First-principles data

Ga-site-doped GaAs (F-43m) with 3.4×10²⁰ Ca atoms per cm³ (1.56% of that sublattice), host at its undoped r2SCAN lattice constants, with an ordered array of neutral impurities
functional: r2SCAN meta-GGA
remark: not checked against measurements
change in the Fermi level's distance below the VBM on including SOC (rigid bands of the undoped host holding as many holes): 0.086 eV

SiGe (space group F-43m) doped with V to 1.5×10²¹ cm⁻³ (6.25% substitution of Ge), ordered alloy, periodic dopants in charge state q = 0, undoped lattice parameters from r2SCAN
functional: r2SCAN meta-GGA
remark: not checked against measurements
change in the Fermi level's distance below the VBM on including SOC (rigid bands of the undoped host holding as many holes): 0.056 eV